Simulation summary

Q: What does r2SCAN+rVV10 give for a neutral Vac_Al center in Al2Te5 (#12) (Al-rich)?
A: The formation energy before relaxation is 3.32 eV and the net magnetic moment change Δμ is 1 Bohr magnetons.

Q: What does r²SCAN give for a neutral Vac_Zn center in barium zinc niobate (#164) (Zn-rich)?
A: The formation energy before relaxation is 7.83 eV and the net magnetic moment change Δμ is 0.0 Bohr magnetons.

Task: estimate the r²SCAN result for a neutral Vac_Hg center in wurtz-stannite HgCu2SiS4 (Hg-rich).
Answer: formation energy before relaxation 1.18 eV and net magnetic moment change Δμ 0.0 Bohr magnetons

Task: estimate the r²SCAN result for a neutral O vacancy in Ba2Ag2NiO2Se2 (I4/mmm) (O-rich).
Answer: formation energy before relaxation 4.29 eV and net magnetic moment change Δμ 0.0 Bohr magnetons

Q: What does r²SCAN give for a neutral Vac_P center in NASICON-type calcium titanium phosphate (P-rich)?
A: The formation energy before relaxation is 16.82 eV and the net magnetic moment change Δμ is 1 Bohr magnetons.

Q: What does r²SCAN give for a neutral Vac_Y center in Ga4Au7Y3 (#12) (lattice site 2a (0 0 0), μ_Y at the Y-rich limit)?
A: The formation energy before relaxation is 3.10 eV.

Q: What does r²SCAN give for a neutral Vac_Si center in Co2Hf3Si3 (#63) (at (0, 0.11, 0.04), Wyckoff 8f, μ_Si at the Si-rich limit)?
A: The formation energy before relaxation is 3.73 eV and the net magnetic moment change Δμ is 1.2 Bohr magnetons.

Task: estimate the r²SCAN result for a neutral Vac_Tm center in Be13Tm (#226) (Tm-rich).
Answer: formation energy before relaxation 5.13 eV

Task: estimate the r²SCAN result for a neutral Vac_Zn center in Zn2Ta3N (#213) (Zn-rich).
Answer: formation energy before relaxation 3.08 eV and net magnetic moment change Δμ 0.0 Bohr magnetons

Q: What does r2SCAN+rVV10 give for a neutral S vacancy in RbSbS2 (P-1) (site 2i at 0.29 0.38 0.62, S-rich)?
A: The formation energy before relaxation is 2.05 eV and the net magnetic moment change Δμ is 0.0 Bohr magnetons.

Task: estimate the r²SCAN result for a neutral Vac_Mn center in HfMn2S4 (#91) (Wyckoff position 4c at (0.25, 0.25, 0.38), Mn-rich limit).
Answer: formation energy before relaxation 3.02 eV and net magnetic moment change Δμ 3 Bohr magnetons

Q: What does r²SCAN give for a neutral Vac_Tm center in PtTm2 (#62) (Wyckoff position 4c at (0.01, 0.25, 0.17), Tm-rich limit)?
A: The formation energy before relaxation is 2.93 eV and the change in the non-4f part of the net moment is 0.0 Bohr magnetons.

Task: estimate the r²SCAN result for a neutral Vac_Al center in rhombohedral perovskite lanthanum aluminate (Al-rich).
Answer: formation energy before relaxation 14.35 eV and net magnetic moment change Δμ 1 Bohr magnetons

Task: estimate the r²SCAN result for a neutral Rh vacancy in Rh3Bi2S2 (C2/m) (site 4g at 0 0.23 0, Rh-rich).
Answer: formation energy before relaxation 1.19 eV and net magnetic moment change Δμ 0.0 Bohr magnetons

Task: estimate the r²SCAN result for a neutral Vac_O center in inverse spinel zinc orthostannate (#74) (Wyckoff position 8h (0, 0.02, 0.23), in the O-rich limit).
Answer: formation energy before relaxation 4.60 eV and net magnetic moment change Δμ 0.0 Bohr magnetons

Q: What does r²SCAN give for a neutral Vac_S center in NiAs-type titanium monosulfide (S-rich)?
A: The formation energy before relaxation is 4.59 eV and the net magnetic moment change Δμ is 0.0 Bohr magnetons.

Task: estimate the r²SCAN result for a neutral Vac_B center in CrB-type manganese monoboride (B-rich).
Answer: formation energy before relaxation 2.26 eV and net magnetic moment change Δμ 0.9 Bohr magnetons

Task: estimate the r²SCAN result for a neutral Vac_Ir center in IrLu6O12 (#148) (Ir-rich).
Answer: formation energy before relaxation 11.99 eV and net magnetic moment change Δμ 3 Bohr magnetons

Q: What does r²SCAN give for a neutral B vacancy in URuB4 (Cmmm) (site 4j at 0 0.41 0.5, B-rich)?
A: The formation energy before relaxation is 1.97 eV and the net magnetic moment change Δμ is 0.2 Bohr magnetons.

Q: What does r²SCAN give for a neutral Al vacancy in Rh2Al9 (P21/c) (site 2a at 0 0 0, Al-rich)?
A: The formation energy before relaxation is 1.84 eV and the net magnetic moment change Δμ is 0.0 Bohr magnetons.

Task: estimate the r²SCAN result for a neutral Vac_Si center in W3Si4 (#139) (Wyckoff position 4e at (0, 0, 0.43), Si-rich limit).
Answer: formation energy before relaxation 3.26 eV and net magnetic moment change Δμ 0.0 Bohr magnetons

Task: estimate the r²SCAN result for a neutral Vac_Sr center in Al2Sr3Si2 (#71) (Sr-rich chemical potentials, position 4j, (x, y, z) = (0.5, 0, 0.18)).
Answer: formation energy before relaxation 2.54 eV

Task: estimate the r²SCAN result for a neutral Eu vacancy in Eu2HoTaO6 (P21/c) (Eu-rich).
Answer: formation energy before relaxation 3.92 eV and change of net moment without the 4f moments of Ho 6.90 μB

Q: What does r²SCAN give for a neutral Vac_Ho center in Ga9Pt2Ho3 (#71) (Wyckoff 4i, x = 0, y = 0, z = 0.32, holmium-rich growth)?
A: The formation energy before relaxation is 3.48 eV and the change in the non-4f part of the net moment is 0.0 Bohr magnetons.

Task: estimate the r²SCAN result for a neutral Vac_C center in B6C (#166) (C-rich).
Answer: formation energy before relaxation 1.82 eV

Task: estimate the r²SCAN result for a neutral Vac_Ta center in ordered Ta0.0625Nb0.9375 (#65) (Ta-rich).
Answer: formation energy before relaxation 3.13 eV and net magnetic moment change Δμ 0.0 Bohr magnetons

Q: What does r²SCAN give for a neutral Al vacancy in LaAl3(BO3)4 (R32) (Al-rich)?
A: The formation energy before relaxation is 14.92 eV and the net magnetic moment change Δμ is 1 Bohr magnetons.

Q: What does r²SCAN give for a neutral Ti vacancy in Ti2GaC MAX phase (P63/mmc) (Ti-rich)?
A: The formation energy before relaxation is 5.82 eV and the net magnetic moment change Δμ is 0.0 Bohr magnetons.

Task: estimate the r²SCAN result for a neutral Vac_Sc center in TlHgScSm (#216) (Sc-rich).
Answer: formation energy before relaxation 1.23 eV and change in the non-4f part of the net moment -2.2 Bohr magnetons

Q: What does r²SCAN give for a neutral Vac_O center in beta-copper gallium oxide (lattice site 4a (0.06 0.6 0.61), μ_O at the O-rich limit)?
A: The formation energy before relaxation is 4.46 eV and the net magnetic moment change Δμ is 0.0 Bohr magnetons.

Task: estimate the r²SCAN result for a neutral Mo vacancy in W7Mo (Im-3m) (Mo-rich).
Answer: formation energy before relaxation 3.61 eV and net magnetic moment change Δμ 0.0 Bohr magnetons

Q: What does r²SCAN give for a neutral Mn vacancy in La2MnRh3Ge4 (P-4m2) (Mn-rich)?
A: The formation energy before relaxation is 1.63 eV and the net magnetic moment change Δμ is 3.3 Bohr magnetons.